[transition-state theory on RPBE//r2SCAN+rVV10] Si(111), with one Cl on each top Si atom, etch step Cl2(g) → Cl (held as an anion, near the surface but with no covalent bond to it) + Cl (on its neighbour Si and a further Si), with the surface's Si-Si parted (the first reaction of Cl2 near the Si-Si back bond of (*Si)3SiCl), 1.15 nm² cell (remark: r2SCAN+rVV10 missed its lab check on barriers; another bond may react more easily): log10 of the pseudo-first-order rate constant in s⁻¹ per free site, from the gas at 1 Torr and 25 °C = -39.0, log10 of the pseudo-first-order rate constant in s⁻¹ per free site, from the gas at 1 Torr and 250 °C = -21.1, log10 of the pseudo-first-order rate constant in s⁻¹ per free site, from the gas at 1 Torr and 600 °C = -11.5